| Crystal | Symmetry | System | Theory | Result | measured |
|---|---|---|---|---|---|
| Pb6Te5I2 | P-1 | - | r2SCAN+rVV10 | magnetic moment per atom 0.00 Bohr magnetons per atom | - |
| PdUO4 | P-1 | spin polarisation off | r2SCAN meta-GGA | K_0 79 GPa | - |
| K2LiPS4 | P-42m | - | HSE06 hybrid DFT | magnetic moment per atom 0.00 Bohr magnetons per atom | - |
| PdSe2Br6 | P-1 | - | HSEsol | V/N 33.1 Å^3/atom | - |
| Fr2BiNpO6 | Fm-3m | - | r2SCAN meta-GGA | calculated E_gap 1.12 eV | - |
| Sb6O11 | P1 | - | r2SCAN+D3 | mass density 6.36 g/cm³; formation energy with respect to competing phases 75 meV per atom | - |
| TlV2F6 | C2/m | - | r2SCAN+U | largest local moment 2.01 Bohr magnetons; spontaneous magnetization 0.40 T; magnitude of the spin polarization at the Fermi level 100 % | - |
| Ac2NiCoO6 | Fm-3m | - | r2SCAN meta-GGA | V/N 11.8 Å^3/atom | - |
| NaAl2H7 | Imma | - | r2SCAN meta-GGA | calculated E_g^dir 3.43 eV | - |
| Ba3BiCrO3 | P63/m | - | r2SCAN meta-GGA | largest local moment 2.27 Bohr magnetons; spontaneous magnetization 0.00 T; energy advantage of parallel spin alignment over the best alternative arrangement -243 meV per magnetic atom | - |
| GdPd6Ag | P4/mmm | - | r2SCAN meta-GGA | mass density 11.37 g/cm³; formation energy with respect to competing phases 29 meV per atom; cohesive energy 4.36 eV per atom; electronic DOS g(E_F) 0.81 per eV per atom | - |
| iron disilicide | Cmcm | - | r2SCAN meta-GGA | formation energy -0.18 eV per atom | FeSi2 (β-lebeauite, Cmce): formation enthalpy -19.4 kcal/mol (298 K) |
| Li5BeZnGe2 | P3m1 | - | r2SCAN meta-GGA | G-modulus 47.1 GPa; Young's modulus 109 GPa | - |
| WMnB | P4/m | - | r2SCAN meta-GGA | V/N 11.1 Å^3/atom | - |
| Co3GaSnS2 | R3m | - | DFT (PBE) | calculated E_gap 0.00 eV | - |
| trisodium orthovanadate | Pmn21 | - | DFT (PBE) | magnetic moment per atom 0.00 Bohr magnetons per atom | - |
| AcIn3 | P63/mmc | - | r2SCAN meta-GGA | K_0 52 GPa | - |
| WB3P5 | R3m | - | r2SCAN meta-GGA | K_0 165 GPa | - |
| CH4O2Se | P-1 | - | revPBE+D3 | formation energy -0.42 eV per atom | - |
| defect chalcopyrite mercury gallium sulfide | - | - | r2SCAN meta-GGA | mass density 4.86 g/cm³; formation energy with respect to competing phases -28 meV per atom; cohesive energy 3.24 eV per atom | density 5 g/cm³ (defect chalcopyrite) |
| GaB2AsO6 | C2 | - | r2SCAN meta-GGA | mass density 3.39 g/cm³; cohesive energy 5.59 eV per atom | - |
| K2MgCl2F2 | I4/mmm | - | r2SCAN meta-GGA | formation energy -2.84 eV per atom | - |
| thallium tetrafluoroaluminate | I4/mcm | - | r2SCAN meta-GGA | formation energy -3.25 eV per atom | - |
| BaZnSb2 | I4/mmm | - | r2SCAN+rVV10 | V/N 29.7 Å^3/atom | - |
| LiCu3I4 | P-43m | - | r2SCAN+rVV10 | V/N 26.7 Å^3/atom | - |
| TiAuSn | F-43m | - | r2SCAN meta-GGA | V/N 21.3 Å^3/atom | - |
| NaRuO3 | Pnna | - | r2SCAN meta-GGA | mass density 4.86 g/cm³; cohesive energy 4.50 eV per atom | - |
| NaTl3V2O6F2 | P-3m1 | - | r2SCAN+rVV10 | formation energy -2.18 eV per atom | - |
| olivine-type Mg2GeSe4 | - | - | HSEsol | calculated E_gap 2.40 eV | band gap 2.02 eV (orthorhombic, single crystal) |
| LiSiBO4 | R3 | - | r2SCAN meta-GGA | mass density 2.82 g/cm³; formation energy with respect to competing phases 28 meV per atom; cohesive energy 6.14 eV per atom | - |
| Mn2Pt2SbTe | P-4m2 | - | r2SCAN meta-GGA | formation energy -0.55 eV per atom | - |
| RbFePdF6 | R-3m | - | r2SCAN+U | V/N 15.4 Å^3/atom | - |